Simulation summary

According to PBEsol ΔSCF on r2SCAN+rVV10 geometries, a C atom (bonded to 3 H and C; C-C 1.53 Å; one of 3 alike) of intact adsorbed Hf(NEtMe)4 on fluorinated monoclinic HfO<sub>2</sub>(-111) surface (18.3 F/nm²) (adsorption density 0.76 nm⁻²) (remark: its lab check passed, but had no case like this; the surface is metastable, as it has a lower form; a bond of the surface opens) has a core-level C 1s binding energy (from the vacuum level of the adsorbate-free surface, calibrated to one measured line) of 290.92 eV.